formula & space group & theory & result \\
\hline
HgCd2SeS2 & Imm2 & r²SCAN+rVV10 & density 5.98 g/cm³; energy above competing phases 32 meV/atom \\
rhombohedral Mg3NiSi2O8 & R-3m & r²SCAN+U & energy of formation -2.85 eV/atom \\
rhombohedral Ba4PtTe & R-3m & r²SCAN+rVV10 & energy of formation -0.97 eV/atom \\
monoclinic NaSb5Te8 & P2/m & r²SCAN+rVV10 & volume 32.3 Å³/atom \\